First-principles data

SnCd₉Se₈ [No. 8], middle pair
functional: SOGGA
remark: doubtful: it includes the strain energy of another functional's geometry
pair interaction energy (negative = attractive): -0.578 eV

Al₂Ru₃La₅ [No. 199], Mn-on-Ru substitution (Mn_Ru), 1 in 12
functional: r2SCAN
largest single-site spin moment (m_max): 3.714 μ_B

Al₂BP₃, (100) surface slab, about 7 Å thick (on the ordered crystal's own axes), with As for the outermost P
functional: PBEsol
calculated bandgap energy: 0.59 eV

L12 Ni₃Cr [No. 221], Mn-on-Cr substitution (Mn_Cr), 1 in 8
functional: PBEsol
DOS near EF (about ±0.4 eV): 1.162 states/eV per atom
degree of spin polarisation around EF: 61.20 %
net spin magnetic moment per cell: 17.96 μ_B
largest single-site spin moment (m_max): 3.269 μ_B

ferroferric oxide [No. 38], Bi-on-Fe substitution (Bi_Fe) (site 1 of 2), 1 in 18
functional: r2SCAN
lattice parameter a: 9.904 Å
lattice constant b: 2.847 Å
c lattice constant: 9.877 Å
average distance from the impurity site to the 6 nearest atoms: 2.330 Å
change in average atomic volume: 3.532 %

W₃TaS₇Se [No. 6], neutral antisite Se on the S sublattice (Se_S) (site 2 of 7), 24-atom cell, from the pure elements
functional: r²SCAN+D3(BJ)
formation energy: 0.54 eV

(010) Ag₂GeSSe₂ surface [No. 36], 7.1 Å film
functional: HSE06
calculated smallest valence-to-conduction band gap at the same k-point: 2.079 eV

(101̄1) yttrium scandate surface [No. 148], 13.6 Å film
functional: r2SCAN
surface energy per unit area: 1.83 J/m2

Zn₄HgMgS₆ [No. 156], neutral S vacancy (V_S) (site 2 of 6), 36-atom cell, from the pure elements
functional: MACE-MPA-0 (machine-learned potential)
formation energy: 3.61 eV

GaAl₃Au₂Rh₄Mn₂Ti₄ [No. 42]
functional: HSE06
calculated bandgap energy: 0.00 eV

(112̄0) Cu₆TaTi₂ surface [No. 191], 10.9 Å film
functional: HISS
remark: doubtful: it includes the strain energy of another functional's geometry
surface energy per unit area: 2.26 J/m2

(100) GaAg₃Sr surface [No. 107], 7.0 Å film
functional: PBEsol
DOS near EF (about ±0.2 eV): 0.589 states/eV per atom